Computed values

Q: What does MS-B86bl give for monoclinic BiTeSe (C2/m, monoclinic)?
A: The computed minimum vertical band gap is 0.262 eV.

Q: What does r2SCAN+D3(BJ) give for tetragonal Mg2SnSiN4 (I-42m, tetragonal)?
A: The static εr is 9.

Task: estimate the rigid-ion Morse (force field) result for cubic SrCa3O4 (Pm-3m, cubic).
Answer: ΔE_mix vs. Fm-3m SrO and Fm-3m CaO 45.14 meV/atom

Q: What does r2SCAN+rVV10 give for CsCl-type PdAl (under biaxial strain of +2.4% in the (001) plane) (remark: doubtful: the k-mesh, or the interpolation on it, may be too coarse)?
A: The energy relative to the unstrained structure is 5.901 meV/atom and the half-trace of the in-plane stress tensor (compression negative) is 3.860 GPa.

Q: What does r²SCAN give for monoclinic CdV2Te4 (C2/m, monoclinic) (keeping the MgV2Te4 lattice)?
A: The net magnetization is 0.6 μ_B/atom.

Task: estimate the TPSS result for hexagonal Nb2AuC (P63/mmc, hexagonal).
Answer: density of states within about 0.2 eV of the Fermi energy 0.534 states/eV per atom

Q: What does PET-OMat-S (machine-learned potential) give for rhombohedral Ti3Mo3Sb2 (R32, rhombohedral)?
A: The cell volume per atom is 17 A^3/atom.

Q: What does HSE06 give for monoclinic Hf3S4Se2 (Cm, monoclinic)?
A: The computed bandgap is 1.5 eV.

Task: estimate the r²SCAN result for orthorhombic Hf3WO8 (Immm, orthorhombic).
Answer: lowest zone-centre optic mode frequency (negative when imaginary) 46.90 cm-1

Task: estimate the MS2 result for TiSiO4 (I-4m2) (remark: doubtful).
Answer: electron effective mass 1.13 m₀

Task: estimate the PBEsol result for tetragonal HfTi5W2Zn4 (I4/mmm, tetragonal).
Answer: bulk modulus 141 GPa

Task: estimate the PBEsol result for cubic BaSrFe2O6 (Fm-3m, cubic).
Answer: lattice parameter a 7.677 Å, ρ_calc 6.351 g cm⁻³ and average nearest-neighbor distance ⟨dNN⟩ 2.078 Å

Q: What does GW (G₀W₀@r2SCAN) give for bct Si (I4/mmm, tetragonal) (pressurized to 2 GPa)?
A: The computed bandgap is 0.7 eV.
When Si (phase not stated) at ambient pressure is measured, the band gap is 1.12 eV (near room temperature).

Task: estimate the r²SCAN result for Hf2ZrGa3 (Cmmm) (+2.25% biaxial strain in the (001) plane, other dimensions held).
Answer: lowest zone-centre optic mode frequency (negative when imaginary) 102.6 cm-1

Q: What does TM give for HfZr3C (Pm-3m)?
A: The formation energy is -0.3 eV atom⁻¹.

Task: estimate the PET-OMat-S (machine-learned potential) result for tetragonal TiTaNbC3 (P4mm, tetragonal).
Answer: modulus of rigidity (Hill average) 177.3 GPa, Hill Young's modulus EH 440.3 GPa, C11 514.7 GPa, C12 209.6 GPa, C13 131.6 GPa and C33 579.4 GPa